Simulation summary

phenol adsorbed on bare TiN(100), coverage 0.86 per nm², intact
functional: vdW-DF2
shortest bond from adsorbate O to surface Ti: 2.47 Å